DFT results

HSE06 run on CsMnCl3 (space group Pm-3m), -1.5% biaxial strain in the (001) plane finished: largest atomic spin magnetic moment = 4.517 μ_B
HSEsol run on ErNiAs (space group F-43m) finished: largest atomic spin magnetic moment = 3.004 μ_B